Q: What does DFT-HSE06 give for In-site Ni in bixbyite In2O3 (Ia-3, no. 206) (charge -1, spin 1, on the In site with 6 O at a mean 2.18 Å, about S6 symmetry, nucleus: Ni with 6 O at 2.15 Å, part of the defect and with the most spin) (remark: transition-metal guests' couplings missed their lab check; much of the isotropic part may be the PAW potential's error; the orbital term is left out, and may be large)?
A: The principal ⁶¹Ni hyperfine value (smallest in size) is 67.0 MHz, the principal ⁶¹Ni hyperfine value (middle in size) is 67.0 MHz, the principal ⁶¹Ni hyperfine value (largest in size) is 87.5 MHz and the core-polarization part of the isotropic ⁶¹Ni hyperfine coupling is 88.7 MHz.